Calculated properties

CaGaAlTe4 (I-4) / r2SCAN+rVV10 / bulk modulus K 23 GPa
Cu3BSe3 (Pnma, No. 62), (021) face / r2SCAN+rVV10 / γ_surf 0.39 J m⁻²
LiZn8InSe7S3 (P2/m, No. 10) / r2SCAN+rVV10 / net magnetization 0.00 μB per atom
LiAg5Br6 (P3m1, No. 156) / HSE06 with spin-orbit coupling / Eg,dir − Eg (HSE06+SOC) 0.00 eV / decrease in the HSE06 bandgap on including SOC 0.05 eV
Ba3Ge2S2 (P2/c), (11-1) surface / r2SCAN meta-GGA / γ_surf 0.41 J m⁻²
La5Pt2Bi5 (P-3m1, No. 164) / r2SCAN+D4 / shear modulus of elasticity 28 GPa / elastic modulus (E) 73 GPa
(NH4)2C2O4·H2O (Pba2, No. 32) / HSE06 hybrid DFT / computed smallest direct gap 4.99 eV
Y4NiTe3 (P2/c), (121) surface / r2SCAN meta-GGA (remark: on (121), with the saddle 0.41 eV below the gas) / DFT-r2SCAN reaction barrier for NH3 dissociation starting from the free molecule and clean surface 0.00 eV